formula; symmetry; experiment; method; result
Sn2Ge6S4Te3Se; Cm; -; PBEsol; "density 5.656 g/cm³; mean distance to the nearest neighbour 2.701 Å; lattice constant a 26.86 Å; lattice constant b 4.000 Å; lattice constant c 6.931 Å; β of the conventional cell 94.92 °"
Rh8CoNi; P2/m; -; PBEsol; "density 12.02 g/cm³; mean distance to the nearest neighbour 2.590 Å; lattice constant a 4.596 Å; lattice constant b 2.649 Å; lattice constant c 10.79 Å; β of the conventional cell 98.21 °"
Al6NiCu3Co2; Pm; -; r2SCAN; "density 6.050 g/cm³; mean distance to the nearest neighbour 2.471 Å; lattice constant a 6.504 Å; lattice constant b 2.855 Å; lattice constant c 8.224 Å; β of the conventional cell 108.0 °"
IrIBr2; C2; -; r²SCAN+rVV10; "density 6.908 g/cm³; mean distance to the nearest neighbour 2.536 Å; lattice constant a 6.550 Å; lattice constant b 11.20 Å; lattice constant c 6.559 Å; β of the conventional cell 106.9 °"
NbTa2Ti3Ge4; Amm2; -; r2SCAN; "density 9.124 g/cm³; mean distance to the nearest neighbour 2.576 Å; lattice constant a 3.497 Å; lattice constant b 9.584 Å; lattice constant c 9.656 Å; mean distance from Ta to its 4 nearest neighbours 2.663 Å"
Ga6Au6Ni2Co; R3; -; r2SCAN; "density 11.86 g/cm³; mean distance to the nearest neighbour 2.469 Å; lattice constant a 7.364 Å; lattice constant c 15.89 Å; mean distance from Co to its 8 nearest neighbours 2.544 Å; mean distance from Ni to its 8 nearest neighbours 2.585 Å"
TiSnZr2Te8; C2/m; -; r²SCAN+D3(BJ); "density 6.020 g/cm³; mean distance to the nearest neighbour 2.844 Å; lattice constant a 13.90 Å; lattice constant b 8.035 Å; lattice constant c 8.223 Å; β of the conventional cell 124.7 °"
NiCo3Pt4Mn; Imm2; -; r2SCAN; "density 14.79 g/cm³; mean distance to the nearest neighbour 2.538 Å; lattice constant a 3.689 Å; lattice constant b 8.046 Å; lattice constant c 8.100 Å; mean distance from Ni to its 12 nearest neighbours 2.624 Å"
HfSiGe5C7; Cm; -; r2SCAN; "density 6.324 g/cm³; mean distance to the nearest neighbour 1.962 Å; lattice constant a 23.56 Å; lattice constant b 3.248 Å; lattice constant c 4.574 Å; β of the conventional cell 101.2 °"
Mg2ZnSnSe4; I-42m; -; PBEsol; "density 4.145 g/cm³; mean distance to the nearest neighbour 2.537 Å; lattice constant a 6.187 Å; lattice constant c 11.48 Å; mean distance from Zn to its 4 nearest neighbours 2.448 Å; mean distance from Mg to its 4 nearest neighbours 2.588 Å"
Hg2CuBSeS3; P1; -; r2SCAN; "density 6.738 g/cm³; mean distance to the nearest neighbour 2.154 Å; mean distance from S to its nearest neighbour 1.929 Å; mean distance from Se to its nearest neighbour 2.121 Å"
HgMgAs; P-1; -; PBEsol; "density 6.804 g/cm³; mean distance to the nearest neighbour 2.610 Å; mean distance from Mg to its 9 nearest neighbours 3.044 Å"
La3Cs3Te5S; Cm; -; HSE06; "density 4.907 g/cm³; mean distance to the nearest neighbour 3.260 Å; lattice constant a 8.118 Å; lattice constant b 14.06 Å; lattice constant c 9.223 Å; β of the conventional cell 107.2 °"
PbAlCa4Ba2; P-1; -; r2SCAN; "density 3.442 g/cm³; mean distance to the nearest neighbour 3.334 Å; lattice constant a 7.237 Å; lattice constant b 10.45 Å; lattice constant c 10.45 Å; mean distance from Al to its 9 nearest neighbours 3.475 Å"
HfP2O6Cl2; P-3m1; -; HSE06+D3; "density 3.743 g/cm³; mean distance to the nearest neighbour 1.645 Å; lattice constant a 5.460 Å; lattice constant c 7.001 Å; mean distance from Cl to its nearest neighbour 1.978 Å"
Ba2TeSeS2; Pm; -; r²SCAN+D3(BJ); "density 4.739 g/cm³; mean distance to the nearest neighbour 2.659 Å; mean distance from Se to its nearest neighbour 2.275 Å; mean distance from Te to its nearest neighbour 2.487 Å"
In3Pd6Ag3Au2Ni; Cm; -; r2SCAN; "density 11.48 g/cm³; mean distance to the nearest neighbour 2.742 Å; lattice constant a 5.120 Å; lattice constant b 8.882 Å; lattice constant c 11.32 Å; β of the conventional cell 98.62 °"
Al6Co6VNb4TaLi6; P1; -; r2SCAN; "density 6.094 g/cm³; mean distance to the nearest neighbour 2.476 Å; lattice constant a 7.279 Å; lattice constant b 7.290 Å; lattice constant c 7.293 Å; mean distance from Ta to its 14 nearest neighbours 2.754 Å"
Ga6Nb12BC5; P-31m; -; r2SCAN; "density 7.630 g/cm³; mean distance to the nearest neighbour 2.346 Å; lattice constant a 5.454 Å; lattice constant c 13.55 Å; mean distance from C to its 6 nearest neighbours 2.187 Å; mean distance from B to its 6 nearest neighbours 2.223 Å"
AuWTa2; Ama2; -; r2SCAN; "density 18.03 g/cm³; mean distance to the nearest neighbour 2.641 Å; lattice constant a 5.166 Å; lattice constant b 7.279 Å; lattice constant c 7.276 Å; mean distance from W to its 14 nearest neighbours 2.989 Å"
Nb3VIr4; I4/mmm; -; r2SCAN; "density 14.84 g/cm³; mean distance to the nearest neighbour 2.770 Å; lattice constant a 5.668 Å; lattice constant c 7.650 Å; mean distance from Nb to its 12 nearest neighbours 2.792 Å; mean distance from V to its 12 nearest neighbours 2.792 Å"
Bi3Cd2Sr4Sb; Cm; -; HSE06; "density 6.243 g/cm³; mean distance to the nearest neighbour 3.126 Å; lattice constant a 18.28 Å; lattice constant b 4.860 Å; lattice constant c 7.929 Å; β of the conventional cell 90.20 °"
AgAlSTe; Cc; -; HSE06; "density 4.759 g/cm³; mean distance to the nearest neighbour 2.437 Å; lattice constant a 8.568 Å; lattice constant b 8.590 Å; lattice constant c 6.872 Å; β of the conventional cell 125.6 °"
La4Pd4ZnSn3; Pm; -; r2SCAN; "density 8.128 g/cm³; mean distance to the nearest neighbour 2.834 Å; lattice constant a 7.621 Å; lattice constant b 4.736 Å; lattice constant c 7.953 Å; β of the conventional cell 93.23 °"
Ca4PbGeO8; Cmmm; -; HSE06; "density 5.092 g/cm³; mean distance to the nearest neighbour 2.012 Å; lattice constant a 5.609 Å; lattice constant b 11.86 Å; lattice constant c 5.569 Å; mean distance from Ge to its 6 nearest neighbours 1.878 Å"
Nb3Hf2VGeSi2; Amm2; -; r2SCAN; "density 8.912 g/cm³; mean distance to the nearest neighbour 2.585 Å; lattice constant a 3.514 Å; lattice constant b 12.27 Å; lattice constant c 7.045 Å; mean distance from Hf to its 12 nearest neighbours 2.959 Å"
Tl2SrAsP; P1; -; r2SCAN; "density 6.878 g/cm³; mean distance to the nearest neighbour 2.808 Å; lattice constant a 7.453 Å; lattice constant b 7.453 Å; lattice constant c 9.402 Å; mean distance from As to its 3 nearest neighbours 2.788 Å"
Mg3CaF8; Immm; -; HSE06; "density 3.004 g/cm³; mean distance to the nearest neighbour 2.018 Å; lattice constant a 6.382 Å; lattice constant b 6.688 Å; lattice constant c 6.864 Å; mean distance from Mg to its 6 nearest neighbours 2.025 Å"
PbCdAg12Mg10; C2/m; -; r2SCAN; "density 6.942 g/cm³; mean distance to the nearest neighbour 2.817 Å; mean distance from Pb to its 14 nearest neighbours 3.153 Å; mean distance from Cd to its 14 nearest neighbours 3.078 Å"
AlCo3WTi2Ge2; Pm; -; PBEsol; "density 8.742 g/cm³; mean distance to the nearest neighbour 2.427 Å; lattice constant a 6.058 Å; lattice constant b 3.696 Å; lattice constant c 6.080 Å; β of the conventional cell 118.7 °"
Sn3Pd6Sr3AsP2; Fmm2; -; r2SCAN; "density 7.320 g/cm³; mean distance to the nearest neighbour 2.658 Å; lattice constant a 6.371 Å; lattice constant b 19.13 Å; lattice constant c 10.38 Å; mean distance from P to its 5 nearest neighbours 2.474 Å"
BP; P42/mnm; BP (sphalerite, F-43m): density 2.97 g/cm³ (theoretical (X-ray) density); r2SCAN; "density 2.826 g/cm³; mean distance to the nearest neighbour 1.942 Å; lattice constant a 5.545 Å; lattice constant c 3.194 Å; mean distance from B to its 4 nearest neighbours 1.967 Å"